The (C_N + Ga_Al) complex in wurtzite AlN (charge 0, spin 1/2, about C1 symmetry, nucleus: Al with 3 N at 1.87 to 1.89 Å and 1 C at 2.04 Å, 2.04 Å from the atom with the most spin) was studied in HSE06 (remark: the isotropic part lacks core polarization), where its smallest-magnitude principal value of the ²⁷Al hyperfine tensor equals 36.1 MHz, its ²⁷Al principal hyperfine constant Aii (middle in magnitude) equals 36.6 MHz and its aluminum-27 A-tensor principal value with the largest magnitude equals 93.1 MHz.

Within HSE06, the (Hf_Al + Si_Al) complex in α-Al₂O₃ (charge -1, spin 1/2, about C3 symmetry, nucleus: Al with 6 O at 1.85 to 1.98 Å, 4.69 Å from the atom with the most spin, mean of 3 alike) (remark: this charge is never the stable one; the isotropic part lacks core polarization) is found to have a smallest-magnitude principal value of the ²⁷Al hyperfine tensor of 7.34 MHz, a ²⁷Al principal hyperfine constant Aii (middle in magnitude) of 7.47 MHz and an aluminum-27 A-tensor principal value with the largest magnitude of 8.80 MHz.